formula  space group  system  method  remark  result
C3H5ClN2Se  P2_1/c  -  OFR2  -  theoretical band gap 3.90 eV
VRuCoNi  Pmmm  -  DFT (r2SCAN)  doubtful  density of states within about 0.2 eV of the Fermi level 0.579 states/eV per atom; mean Fermi velocity 3.890 10⁵ m/s; spin polarisation near the Fermi level -41.17 %; largest spin moment on one atom 1.630 μB; orbital moment of the most magnetic element 0.063 μB
ordered LiCNTe0.5Se0.5  P3m1  -  MACE-MPA-0 (machine-learned potential)  -  lowest optical phonon at the zone centre (negative if imaginary) 15.11 cm⁻¹
W2Pd2AgAu  Imma  -  DFT (PBEsol)  -  volume 15.6 Å³/atom
In3Ga3PSb5  Pmm2  -  MS-PBEl  doubtful  refractive index at 193 nm 0.591
La4Ta2O11  P-1  -  DFT (r2SCAN)  -  energy of formation -3.63 eV/atom
C4H5BrClN3  P-1  (001) biaxial strain, ε = +3%  r2SCAN+D3(BJ)  -  energy relative to the unstrained cell 1.161 meV/atom; mean in-plane stress, positive in tension 0.468 GPa
In8N3As4Sb  P3m1  -  DFT (PBEsol)  -  energy of formation 0.12 eV/atom